transition-state theory on r2SCAN+rVV10 (no better than guessing on published processes) run on pair of bare Ru(0001) and, as its reference, amorphous HfO2 with 6.7 OH/nm², initial uptake of tetrakis(tert-butoxo)hafnium after the inhibitor bis(dimethylamino)dimethylsilane (100 Pa; a layer with a one-molecule gap in each cell wherever it stays), under 10 Pa of precursor (remark: this method missed its lab check on sticking probabilities; first steps on ideal surfaces, not a film's selectivity; one patch of a glass that a learned potential made; this approach missed its lab check on selectivity; uptake on HfO2 is rough; uptake on Ru(0001) may be too high) finished: log10[uptake rate on Ru(0001) / uptake rate on HfO2] at 150 °C = -0.2, log10[uptake rate on Ru(0001) / uptake rate on HfO2] at 250 °C = -0.6, log10[uptake rate on Ru(0001) / uptake rate on HfO2] at 350 °C = -0.2